First-principles data

Crystal; Symmetry; Case; Functional; Average nearest-neighbor distance [Å]; Vertical height h between the lowest and highest atoms [Å]; Unit-cell edge length a [Å]; Lattice parameter b [Å]
ordered In0.5Ga0.5Se; Pmma; 2D form, 1 ML; HSE06+D3; 2.513; 5.256; 3.889; 6.771